Computed values

ωB97M-V//ωB97X-D3(BJ) gives ion-pair production in the gas phase (e + SnCl₃I → SnCl₂I⁺ + Cl⁻ + e) (remark: not checked against measurements) a 0 K thermochemical limit for the reaction of 8.21 eV.